First-principles data

Within WC, La2H2Te2SeS in Pm (remark: doubtful: the cell and its end members may not have kept one structure) is found to have a ΔH_mix relative to LaHTeSe (Pm) and LaHTeS (Pm) of 17.63 meV per atom.